First-principles data

1. InGa2As3 (space group Cc): r2SCAN+rVV10 and r2SCAN single-crystal elastic constant C46 -11.6 GPa